Simulation summary

Crystal; Symmetry; Functional; Crystallographic density Dx [g/cc]; Formation energy with respect to competing phases [meV atom⁻¹]; Cohesive energy (E_coh) [eV/atom]; DOS at EF [per eV per atom]
Hf1 Lu1 Rh2; Fm3̄m; GGA-PBE; 12.74; 38; 6.37; 0.82